AM05 run on MgPt2Ni (Cmmm) finished: ΔEf = -0.43 eV per atom
optB88-vdW run on Sn7Ge6Pb3 (Pm) (remark: doubtful: it includes the strain energy of another functional's geometry) finished: ΔEf = 0.11 eV per atom
HSE06 run on GaAl3P3As (Pm) (remark: doubtful: it includes the strain energy of another functional's geometry) finished: ΔEf = -0.65 eV per atom
HSE06 run on Ta5Pt (Cmmm) finished: ΔEf = -0.28 eV per atom
PBEsol run on Au2AgZn (R-3m) finished: ΔEf = -0.10 eV per atom
HSE06 run on TlSbTe2 (R3m) finished: ΔEf = -0.23 eV per atom
r²SCAN run on CrS (P6_3/mmc) (remark: not the ground state) finished: ΔEf = -0.84 eV per atom; vs expt.: CrS (monoclinic, C2/c): formation enthalpy -155.6 kJ/mol (298 K)
PBEsol run on Ta3Os2RuFe3Zn3 (Imm2) finished: ΔEf = -0.13 eV per atom